formula, space group, method, result
Ba3Cu2RuO9, C2/m, r2SCAN+U, ρλ product along the least favorable axis 677 ×10⁻¹⁶ Ω m²
PtLa3O7, Cmcm, HSE06 hybrid DFT, calculated band gap 0.55 eV
Li4MnTiW2O12, P1, r2SCAN+U, convex hull distance ΔE_hull 36 meV per atom; density ρ 5.90 g/cm^3
TiPo, P63/mmc, r2SCAN meta-GGA, "unsigned on-site spin magnetic moment (Ti, w/ SOC) 1.58 μ_B"